Simulation summary

According to HSE06 (relaxed in HSE06), N on O's site in amorphous InGaZnO4 of low density (4.75 g/cm³) (at an O site originally bonded to Ga at 1.82 Å, In at 2.06 Å, In at 2.11 Å) (remark: a learned potential made the glass; not checked against measurements, and a related check on crystals missed; the RPA puts such levels lower in energy; one site in one model) has a transition level below conduction band (+1/-1) of 0.70 eV.